Calculated properties

formula, system, functional, remark, result
"Al6 supported on H-capped Si(111), with a single H atom per top-layer Si atom", "best structure from the search, no reaction with the substrate", HSE06+D3(BJ)//r²SCAN+rVV10, "the same calculation in r2SCAN+rVV10 missed its lab check; a larger cell may hold a lower, longer shape; rests on an intact structure that is metastable against reacting with the surface; the heaped form may be barely stable, or a saddle", binding energy per atom against free atoms (positive if bound) 2.17 eV; energy to split into adsorbed clusters of 4 and 2 atoms 2.57 eV
vapor-phase elimination of atomic O from ReO₃Cl to give ReO₂Cl, -, CCSD(T)//ωB97X-D3(BJ), not checked against measurements; some of this molecule's thresholds have a large triples correction, bond dissociation energy at 0 K 5.90 eV
clean m-HfO₂(-111), "etch step CH2F2(g) → CH2F (on 1 Hf and 1 O) + F (on 1 Hf) (CH2F2 breaking its C-F bond), 1.31 nm^2 surface supercell", ωB97M-V//r²SCAN+rVV10, not checked against measurements, adsorption energy before reaction (negative if bound) -0.88 eV; reaction energy (from the separated reactants to the product) -2.31 eV
[Ta(C₂H₃O₂)₂(OH)₃]⁰(aq), "distorted pentagonal bipyramidal, singlet, ligand bound by 4 carboxyl O; ligand, in any protonation state: acetate", B3LYP-D4/C-PCM with no outer waters, -, O-H bond length of the most positive H 0.968 Å; zero-point energy 369.9 kJ/mol; coordination number of Ta 7